## hydrogenated amorphous silicon, with 10% H (modelled as H12Si108), reaction Si-H + H2O → Si-OH + H2 of one molecule with one Si-H bond, at one 1.5 Å bond picked for a low transition state, with the attacked Si bonded to H at 1.50, Si at 2.30, Si at 2.32 and Si at 2.32 Å, and the leaving H to 1 Si
r²SCAN on r²SCAN+rVV10 geometries results
remark: the same calculation in r2SCAN+rVV10 missed its lab check on reaction energies; a learned potential made the glass; some cells of the glass have a lower form
ΔE_rxn (vs. free molecule + empty glass, by-product removed to the gas phase, negative = favourable): -0.68 eV

## wurtzite ZnO, P-for-O substitution, charge state -1, free-carrier scattering neglected, defect concentration 1 × 10²⁰ cm⁻³, directionally averaged
r²SCAN + T-matrix and Boltzmann transport results
remark: this method missed its lab check on dopants that give free carriers; the defect's scattering is probably a little low; the change in the bonds probably reaches beyond the atoms calculated
κ_ph at 300 K for a 20 nm phonon-boundary scattering length: 9.27 W/m·K
κ_ph at 300 K for a 100 nm phonon-boundary scattering length: 16.5 W/m·K
κ_ph at 300 K for a 1000 nm phonon-boundary scattering length: 25.1 W/m·K

## zinc-blende GaP, phosphorus–gallium divacancy (Va_P–Va_Ga), charge -1, spin 1/2, about Cs symmetry, nucleus: Ga with 4 P at 2.36 to 2.39 Å, 6.78 Å from the atom with the most spin
PBEsol on HSE06 geometries results
remark: this charge is never the stable one
spin density integrated over the atom's Voronoi cell: 0.007 electrons

## a-SiO₂ surface, OH coverage 4.1 nm⁻², reaction O-H* + Si2H6 → O-SiH3* + SiH4 (first ligand exchange), surface cell area 1.45 nm²
r²SCAN+rVV10 results
remark: not checked against measurements; one patch of a glass that a learned potential made
E_ads of the unreacted molecule (negative = bound): -0.51 eV
net reaction energy including product desorption, from separated reactants to separated products: -1.08 eV
pre-desorption reaction energy, from separated reactants to adsorbed products: -1.38 eV
desorption energy of the gas-phase product: 0.30 eV

## gas-phase dissociation SiCl3(OiPr) → SiCl3 + OiPr
r²SCAN-D4//ωB97X-D3(BJ) results
remark: not checked against measurements
dissociation energy at 0 K: 4.77 eV

## gas-phase dissociative ionization e⁻ + α-terpinene → C9H13⁺ (SMILES C[CH]C1=CC=C(C)CC1) + CH3 + 2 e⁻, parent molecule: 1-isopropyl-4-methyl-1,3-cyclohexadiene
ωB97M-V//ωB97X-D3(BJ) results
0 K thermochemical threshold energy: 9.10 eV

## Ge:As (Fd-3m, [As] = 2.0×10²⁰ cm⁻³, 0.463% of Ge sites), periodic dopants in the neutral charge state, undoped r2SCAN lattice vectors, spin-orbit effects omitted, bottom of the conduction band taken at L
TASK on r²SCAN geometries results
remark: not checked against measurements; the sampled k-points may miss some valleys
Fermi level relative to the conduction band minimum of the undoped host at the same electron concentration with a jellium background: 0.200 eV

## zircon-type HfSiO₄, H-vacancy pair (Hᵢ–Va_Hf), charge 0, spin 1/2, about C1 symmetry, nucleus: O with 1 Si at 1.63 Å and 2 Hf at 2.11 to 2.29 Å, 2.82 Å from the atom with the most spin
HSE06 results
remark: this charge is never the stable one
isotropic hyperfine parameter a for ¹⁷O: -4.25 MHz
electron–nuclear dipolar coupling constant T for ¹⁷O (A∥ = A_iso + 2T): -4.20 MHz
¹⁷O C_Q: 3.05 MHz
η_EFG: 0.87
spin density integrated over the atom's Voronoi cell: 0.021 electrons
s-projected spin magnetization within the atom's PAW sphere: 0.001 electrons

## low-density a-InGaZnO₄ (ρ = 4.75 g/cm³), Zn atom (neighbours O at 1.91, 1.91 and 2.08 Å; H at 1.68 Å; nearest metal Ga at 3.12 Å; 1.68 Å from the defect) at interstitial H (charge -1; as H on metal; nearest metals Zn at 1.7 Å, In at 1.9 Å, In at 3.4 Å, Zn at 3.5 Å and Ga at 3.5 Å)
r²SCAN results
remark: such values missed their lab check; a learned potential made the glass; usually not the lowest form at this charge; includes a lasting rearrangement of the glass
zinc-67 quadrupolar coupling C_Q: -20.9 MHz
quadrupolar asymmetry: 0.70

## aqueous cleavage of the Ge-O bond of GeH(GeH3)2-OH (a cluster model of germanium) by F⁻, 1 M etchant, 3 more waters treated explicitly, associative channel, distinct from the lowest-lying path found
ωB97M-V/SMD//B3LYP-D4 results
remark: this method missed its lab check; rough, as a constrained structure stands in for a saddle
ΔG‡ at 25 °C (maximum rise in G from the reactants or any prior minimum): 86.6 kJ/mol

## gas-phase dissociative ionization e⁻ + GeCl3(OEt) → GeCl3 + OEt⁺ (rearranged) + 2 e⁻
PBE0-D3(BJ)//ωB97X-D3(BJ) results
remark: not checked against measurements
0 K thermochemical threshold energy: 9.81 eV

## amorphous Si₃N₄ with F and NH surface densities of 4.3 and 4.3 nm⁻², respectively, etch step (*N)3SiF + HF(g) + HF(g) → (*N)2SiF2 + *NH + HF(g) (HF breaking the Si-N back bond, with a second HF as the proton's relay), Si site, starting coordination 1 F (1.58 Å) + 3 N (1.73, 1.77, 1.80 Å), rupture of the 1.80 Å bond, lateral cell area 1.16 nm²
r²SCAN+rVV10 results
remark: its edge-sharing tetrahedra may be unusually reactive; one patch of a glass that a learned potential made; one site of one small amorphous model; the surface is metastable, as it has a lower form
interatomic distance between the newly bonded Si and F atoms in the product: 1.58 Å
interatomic distance between the newly bonded N and H atoms in the product: 1.02 Å

## 4H-SiC, Se-for-C substitution, 4H, hex. C site, net charge +2, 1E+20 defects/cc, 300 K, relaxation-time approx., excl. free-carrier scattering
PBEsol (partly with r²SCAN force constants) + T-matrix and Boltzmann transport results
remark: the same calculation in r2SCAN missed its lab check on dopants that give free carriers; the defect's scattering is probably a little low
frequency at which the cumulative κ_L reaches 50% of its total: 2.6 THz
MFP at the 50% point of the phonon thermal conductivity accumulation function: 1500 nm

## ordered In₀.₇₅Al₀.₂₅As [P4̄3m], Mg-for-In substitution, ordered alloy
r²SCAN+rVV10 with HSE06 band edges results
remark: this method missed its lab check
highest stable charge state: 0.00 e
q_min (lowest stable charge state): -1 e

## Rh [Fm3̄m], constant hydrostatic P = 8 GPa, tension ∥ [100], other σ_ij relaxed, σ and ε referenced to the state under P alone
r²SCAN results
remark: run without spin, though a magnetic state lies lower at the highest stress
bond length d of the most stretched Rh–Rh pair at a tensile strain of 0%: 2.663 Å
bond length d of the most stretched Rh–Rh pair at a tensile strain of 1%: 2.673 Å
bond length d of the most stretched Rh–Rh pair at a tensile strain of 2.5%: 2.687 Å
bond length d of the most stretched Rh–Rh pair at a tensile strain of 5%: 2.713 Å
bond length d of the most stretched Rh–Rh pair at a tensile strain of 7.5%: 2.739 Å
bond length d of the most stretched Rh–Rh pair at a tensile strain of 10%: 2.768 Å

## bond-breaking step CO₂* → CO* + O* on oxygen-precovered ruthenium (101̄5), 8.9 O nm⁻², 1.35 nm² surface supercell
harmonic transition-state theory on r²SCAN+rVV10//rev-vdW-DF2 results
remark: the same calculation in rev-vdW-DF2 missed its lab check on clean surfaces' barriers; the layer rearranges into a higher form than its reference, and a lower one may exist; the barrier may be too high, as the path starts above the reactants' lowest state; the search may have missed a lower arrangement of the layer
lg(k_rev/s⁻¹) at 300 °C, site-normalised, unit coverages: 5.0

## Se interstitial inside the layer of free-standing monolayer 2H-MoSe₂
r²SCAN+rVV10 + spin-orbit coupling results
remark: the same atoms are lower as another defect; such values missed their lab check
(2+/+) CTL above the VBM: -0.37 eV
(2+/+) CTL below the CBM: 1.84 eV
CTL (+2/+1) w.r.t. vacuum: -5.85 eV
(+/0) CTL above the VBM: 0.44 eV
(+/0) CTL below the CBM: 1.02 eV
CTL (+1/0) w.r.t. vacuum: -5.04 eV

## amorphous HfO₂ with 6.7×10¹⁴ OH/cm², reaction [C5H7O2]* + Hf(OtBu)4 → OtBu* + [C5H7O2]Hf(OtBu)3* (Hf(OtBu)4 = tetrakis(tert-butoxo)hafnium) at a full inhibitor layer of acetylacetone (enol) (bound by Hacac + OH* → C5H7O2* + H2O; 3.3 per nm²), less one molecule per cell,, 1.19 nm² surface unit cell
HSE06-D3(BJ)//r²SCAN+rVV10 results
remark: not checked against measurements; one patch of a glass that a learned potential made
ΔE_rxn (separated reactants → adsorbed products): 0.08 eV

## rutile GeO2 [P42/mnm], Ni on Ge's site, in its lowest form at each charge
r²SCAN results
remark: not checked against measurements
relaxation volume in charge state 0: -1.8 Å^3
rate of change of formation energy with (001) in-plane biaxial tensile strain at charge 0: 42 meV/%
strain derivative of the defect formation energy under uniaxial tension along [100], charge state 0: 11 meV/%

## loss of Cl⁻ from GeClI₂ on gas-phase electron attachment to leave neutral GeI₂
PBE0-D3(BJ)//ωB97X-D3(BJ) results
remark: not checked against measurements
0 K thermochemical threshold energy: -1.22 eV

## rutile phase of TiO₂, (100) film strained 50% of the way to the lattice of RuO2, space group Pnn2, the ideal rutile cell's axes
LDA results
remark: the same calculation in PBEsol on the r2SCAN+rVV10 structure missed its lab check
optical dielectric constant along the a axis: 7.69
bb component of the electronic dielectric tensor: 7.63
optical-frequency dielectric constant for E ∥ c: 8.82

## CoSi2 [Fm-3m], 0.2 at.% excess Co
RPBE + dilute-defect thermodynamics results
remark: the same calculation in r2SCAN missed its lab check on diffusion in compounds
effective activation energy for Co vacancy-mediated diffusion at 300 °C (formation + migration): 3.68 eV
effective activation energy for Si vacancy-mediated diffusion at 300 °C (formation + migration): 3.38 eV
effective activation energy for diffusion via the Si antisite-vacancy pair at 300 °C (formation + migration): 4.74 eV
effective diffusion activation energy at 300 °C, divacancy mechanism, including formation and migration terms: 3.92 eV
effective activation energy for diffusion via the Co interstitial at 300 °C (formation + migration): 2.29 eV
effective activation energy for diffusion via the Si interstitial at 300 °C (formation + migration): 4.16 eV

## N at 7 atoms per nm² sandwiched by MnP-type NiSi(010) on either side, stacking from bottom to top, close-packed rows parallel
PBEsol results
remark: the same calculation in r2SCAN missed its lab check; an idealized interface
smallest work of separation among the possible fracture planes: 2.47 J/m²

## Cl–Cd pair (neutral atoms, isolated), lowest potential curve found, separated-atom asymptote set to zero
scalar-relativistic CCSD(T) results
remark: not checked against measurements
interatomic potential energy U(r) at r = 0.8 Å: 310.9 eV
interatomic potential energy U(r) at r = 0.9 Å: 189.9 eV
interatomic potential energy U(r) at r = 1 Å: 120.3 eV
interatomic potential energy U(r) at r = 1.1 Å: 78.52 eV
interatomic potential energy U(r) at r = 1.2 Å: 51.96 eV
interatomic potential energy U(r) at r = 1.3 Å: 34.33 eV